DFT results

With ωB97M-V//r²SCAN+rVV10, we obtain for the reaction O-H* + MoO2Cl2 → O-MoO2Cl* + HCl at a full inhibitor layer of (dimethylamino)trimethylsilane (bound by SiMe3(NMe2) + H* → SiC3H9* + C2H7N; 3.1 per nm²) on hydroxylated monoclinic HfO2(-111), with 2.3 terminal OH and 2.3 bridging OH per nm² (1.31 nm² cell) (remark: not checked against measurements; from a constrained structure, not a true saddle; the products lie above the transition state) a transition-state energy relative to the separated reactants of 0.91 eV and a change in transition-state energy on inhibition, inhibited minus uninhibited, most favourable site on each surface of 2.65 eV.
Calculations on the reaction [C4H9Si]H* + Hf(NMe2)4 → [C4H9Si]Hf(NMe2)3* + HNMe2 (Hf(NMe2)4 = tetrakis(dimethylamido)hafnium) at a full inhibitor layer of butylsilane (bound by SiH3(nBu) → SiC4H10* + H2; 6.3 per nm²), less one molecule per cell, on bare Ru(0001) (1.57 nm² cell) with optB88-vdW//r²SCAN+rVV10 (remark: not checked against measurements; from a constrained structure, not a true saddle; the reference layer relaxed to a lower form) yield a transition-state energy relative to the separated reactants of 7.41 eV and an ETS − EIS, with the adsorbed state as initial state (IS) of 8.25 eV.
Calculations on the reaction HfCp(NMe2)3 → Hf(NMe2)3* + C5H5* (HfCp(NMe2)3 = (cyclopentadienyl)tris(dimethylamido)hafnium) on clean Cu(100) (supercell area of 1.01 nm²) with optB88-vdW//r²SCAN+rVV10 (remark: r2SCAN+rVV10 missed its lab check on barriers; a higher saddle may lie on the way) yield a transition-state energy relative to the separated reactants of -0.56 eV.
With r²SCAN+rVV10, we obtain for the reaction [C5H7N2]* + Mo(CO)6 → [C5H7N2]Mo(CO)5* + CO at a full inhibitor layer of 1,3-dimethylimidazol-2-ylidene (bound by IMe → C5H7N2* + ½ H2; 3.4 per nm²) on bare (100) face of TiN (supercell area of 1.78 nm²) (remark: not checked against measurements; from a constrained structure, not a true saddle) a transition-state energy relative to the separated reactants of 2.50 eV.